First-principles data

Crystal, Symmetry, Case, Theory, Result
Ca2Co2BSi, Immm, -3% biaxial strain in the (100) plane, PBEsol, mean atomic volume 17 Å³/atom
trigonal RbPtO₆I, #149, +1.6% isotropic strain within the (112̄0) plane, PET-OMat-S (machine-learned potential), energy relative to the unstrained structure 2.387 meV/atom; mean in-plane stress σ∥ (positive = tensile) 1.361 GPa
SnInBiSe, P3m1, -, TASK, hole effective mass mh* harmonically averaged over directions 0.236 mₑ
orthorhombic Cs₂Pt₃Se₄, #69, -, SevenNet-l3i5 (machine-learned potential), mean atomic volume 32 Å³/atom